Simulation summary

compound & symmetry & system & functional & remark & result & experiment \\
\hline
Pt4SeS7 & - & sheet, +1% biaxial strain in its plane & r²SCAN & doubtful & VBM depth below vacuum 6.6 eV & - \\
BaMgTe4 & P2_1/c & - & GGA-PBEsol & - & computed E_gap 1.0 eV & - \\
wurtzite AlAs & - & sheared by +4.5% between the [0001] and [11-20] axes & GGA-PBEsol & - & static dielectric constant κ 12 & unstrained AlAs (zincblende, F-43m): static permittivity = 10.06 \\
Ni3Sn2Sb2 & C2/m & uniaxially strained by +1.5% along [001] & r²SCAN & - & DOS within ~0.2 eV of EF 0.398 states/eV per atom; strain energy Es 1.363 meV atom⁻¹; tension-positive uniaxial stress 1.532 GPa & - \\
VNbO4 & Cmmm & ↑↓↑↓ spin stacking of (001) planes & HSE03 & - & total magnetic moment per atom 0.0 Bohr magnetons per atom & - \\
Sc2GaAlO6 & R3 & - & GGA-PBE & doubtful: it includes the strain energy of another functional's geometry & heat of formation -2.9 eV/atom & - \\
AgCo2 & P-3m1 & - & r²SCAN & - & V/N 13 Å3/atom & - \\
WS2 & - & sheet & GGA-PBEsol & - & vacuum work function 5.6 eV & - \\
Li4SrSe2I2 & P4/mmm & - & MACE-MPA-0 (machine-learned potential) & - & lowest Γ-point phonon frequency excluding acoustic modes (imaginary reported as negative) 22.44 cm-1 & - \\
Li2TiO3 & C2/c & -2.4% isotropic strain within the (001) plane & r²SCAN & doubtful & hole effective mass (harmonic mean over directions) 1.284 m_e & - \\
GaY2BN4 & Pm & - & SevenNet-0 (machine-learned potential) & - & V/N 12 Å3/atom & - \\
Pb2SnTiO6 & I4mm & - & rSCAN & - & heat of formation -2.1 eV/atom & - \\